First-principles data

Calculations on Y<sub>2</sub>Ni<sub>8</sub>SiGe (Immm) (+2% biaxial strain in the (001) plane) with PBEsol yield a density of states within about 0.4 eV of the Fermi level of 0.654 states/eV per atom, an energy relative to the unstrained cell of 9.533 meV/atom and a mean in-plane stress, positive in tension of 5.514 GPa.
Calculations on Ti6Fe5Al (Immm) (at 12 GPa) with rSCAN yield a density of states within about 0.4 eV of the Fermi level of 0.667 states/eV per atom.
Calculations on SrAg<sub>2</sub>BiF<sub>8</sub> (P-1) with vdW-DF-cx yield a density of states within about 0.4 eV of the Fermi level of 0.531 states/eV per atom.
Calculations on MnCo<sub>3</sub>Ga<sub>2</sub> (P-3m1) with PBEsol yield a density of states within about 0.4 eV of the Fermi level of 0.666 states/eV per atom, a spin polarisation near the Fermi level of 40.51 % and a largest spin moment on one atom of 2.695 μB.
With r2SCAN-L, we obtain for Nb<sub>2</sub>SnVS<sub>8</sub> (Pmm2) a density of states within about 0.4 eV of the Fermi level of 0.354 states/eV per atom and a largest spin moment on one atom of 1.243 μB.
With PBEsol, we obtain for SnPtTe<sub>4</sub> (Imma) (remark: doubtful) a density of states within about 0.4 eV of the Fermi level of 0.466 states/eV per atom.
With LDA, we obtain for Mn<sub>5</sub>FePt<sub>2</sub>Ni<sub>8</sub> (P-1) a density of states within about 0.4 eV of the Fermi level of 1.381 states/eV per atom, a spin polarisation near the Fermi level of 13.67 % and a largest spin moment on one atom of 2.921 μB.
Calculations on Ti<sub>5</sub>Se<sub>6</sub> (R-3m) with r2SCAN+rVV10 yield a density of states within about 0.4 eV of the Fermi level of 0.925 states/eV per atom.